ScZr3Sb2 [No. 107] (600 K) was studied in r²SCAN, where its phonon frequency at which cumulative κ_lat reaches 50% of the total equals 71 cm⁻¹ and its phonon frequency at which cumulative κ_lat reaches 90% of the total equals 160 cm⁻¹.
Within HSE06 + spin-orbit coupling, electrons in Zr2Ni2GaBi [I-42d] is found to have a 900 K Seebeck coefficient when doped to 1e+18 carriers per cubic centimeter of -207 uV/K, a 900 K Seebeck coefficient when doped to 1e+19 carriers per cubic centimeter of -353 uV/K, a 900 K Seebeck coefficient when doped to 1e+20 carriers per cubic centimeter of -277 uV/K and a 900 K Seebeck coefficient when doped to 1e+21 carriers per cubic centimeter of -110 uV/K.
calcium ruthenium trioxide (CaRuO3) [No. 182] was studied in r²SCAN (remark: has imaginary modes; without LO-TO splitting), where its highest Γ-point phonon frequency equals 682 cm⁻¹.
YZnAsO [No. 129] (300 K) was studied in r²SCAN, where its lattice thermal conductivity along the a axis within a single 100 nm grain equals 5.1 W m⁻¹ K⁻¹, its lattice thermal conductivity along the b axis within a single 100 nm grain equals 5.1 W m⁻¹ K⁻¹ and its lattice contribution to the thermal conductivity along c within one grain of size 100 nm equals 1.5 W m⁻¹ K⁻¹.
SrTa2V2O11 [Cm] was studied in HSE, where its ε∞ equals 3.90, its refractive index (RI) equals 1.98, its optical birefringence equals 0.114, its below-gap reflectance equals 0.108 and its electronic polarizability αe equals 27.9 Å³ per formula unit.
La3Te2S [No. 164] was studied in r²SCAN, where its ρa(300 K) equals 49 μΩ cm and its resistivity parallel to c at 300 K equals 37 μΩ cm.
Within r²SCAN, YGaTeO6 [No. 163] (300 K) is found to have a phonon frequency at which cumulative κ_lat reaches 50% of the total of 72 cm⁻¹ and a phonon frequency at which cumulative κ_lat reaches 90% of the total of 170 cm⁻¹.
Within r²SCAN + spin-orbit coupling, mobile electrons in bismuth indate (BiInO3) [No. 62] is found to have a 300 K Seebeck coefficient when doped to 1e+18 carriers per cubic centimeter of -537 uV/K, a 300 K Seebeck coefficient when doped to 1e+19 carriers per cubic centimeter of -341 uV/K, a 300 K Seebeck coefficient when doped to 1e+20 carriers per cubic centimeter of -167 uV/K and a 300 K Seebeck coefficient when doped to 1e+21 carriers per cubic centimeter of -70 uV/K.